NaPS (P2$_{1}$/m, No. 11) was studied in optPBE-vdW, where its hole mass (harmonic mean over directions) equals 0.423 m_e.